Computed values

| Compound | Symmetry | Case | Method | Calculated band gap [eV] |
|---|---|---|---|---|
| rhombohedral PbCaLi2Br6 | R3 | - | DD-r2SCANH | 5.69 |
| ZnCdSn3O8 | Cm | +0.5% uniaxial strain along [010] | r2SCAN | 1.90 |
| triclinic Pb4S3O5 | P1 | - | GAM | 0.00 |
| Mg2Pb2S3Se | R3m | - | HSE06 | 1.87 |
| hexagonal Hf2CSb | P6_3/mmc | - | OFR2 | 0.00 |
| orthorhombic ordered Hf0.5Zr0.5O2 | Cmmm | - | HSE06 | 5.19 |
| rhombohedral ordered Ga0.25Al0.75As0.75Sb0.25 | R3m | - | optPBE-vdW | 0.58 |
| K2SrCdCl6 | Fm-3m | - | HSE06 | 5.57 |
| orthorhombic CdPb2S3 | Cmcm | - | PBEsol | 0.32 |
| tetragonal CdCsAs | P4/nmm | - | HSE06 | 0.86 |
| monoclinic PtEu4 | P2/m | - | HSE06 | 0.00 |
| hexagonal AlNbMn | P6_3/mmc | at the lattice parameters of TiNbAl | r2SCAN | 0.00 |
| orthorhombic AgTi | Pmma | - | HSE06 | 0.00 |
| NaLiSe | P4/nmm | - | HSE06@PBE | 3.43 |
| rhombohedral ordered Sr0.5Ca0.5 | R-3m | at the lattice parameters of BaCa | HSE06 | 0.00 |
| MnFeZn4 | P4/mmm | -0.8% uniaxial strain along [100] | LDA | 0.00 |